Compound & Symmetry & System & Method & Remark & ⁸⁹Y isotropic hyperfine coupling constant [MHz] & A_dip(⁸⁹Y) (A∥ = A_iso + 2A_dip) [MHz] \\
\hline
cubic yttrium oxide & #206 & Zn dopant on an Y site, charge 0, spin 1/2, on the Y site with 6 O at a mean 2.28 Å, about C1 symmetry, nucleus: Y with 6 O at 2.23 to 2.37 Å, 2.37 Å from the atom with the most spin & DD-PBE0 on HSE06 geometries & a lower, rearranged state exists; the isotropic part lacks core polarization & 5.21 & 0.21 \\